DFT results

monoclinic zirconium dioxide, Cl_O–C_O pair, charge -2, spin 1/2, on the O site with 4 Zr at a mean 2.21 Å and the O site with 3 Zr at a mean 2.09 Å, about C1 symmetry, nucleus: Zr with 7 O at 2.02 to 2.31 Å, 3.27 Å from the atom with the most spin / DD-PBE0 on HSE06 geometries (remark: hardly checked against measurements for such a metal; much of the isotropic part may be the PAW potential's error; the isotropic part is numerically unsure by about 3 MHz; the orbital term is left out, and may be large; the isotropic part lacks core polarization) / a_iso(⁹¹Zr) 4.91 MHz
HfZrO4 [Pc], F on O's site next to Ga on Hf's site, polar orthorhombic phase, Hf and Zr in alternate (001) planes, charge -1, spin 1/2, on the O site with 2 Hf and 1 Zr at a mean 2.11 Å, about C1 symmetry, nucleus: Zr with 7 O at 2.01 to 2.30 Å, 3.45 Å from the atom with the most spin / PBEsol on HSE06 geometries (remark: this charge is never the stable one; the isotropic part is numerically unsure by about 3 MHz; the isotropic part lacks core polarization) / a_iso(⁹¹Zr) -3.15 MHz